DFT results

Q: What does r2SCAN give for Nb2IrZn (space group Pmmm)?
A: The (V_xx − V_yy)/V_zz at the Nb site is 0.20, the electric field gradient (EFG) V_zz at iridium nuclei is -13.2 ×10²¹ V/m² and the (V_xx − V_yy)/V_zz at the Ir site is 0.84.

Q: What does r2SCAN give for Ba4RuIr2O10 (space group Cmc2_1)?
A: The (V_xx − V_yy)/V_zz at the Ru site is 0.13.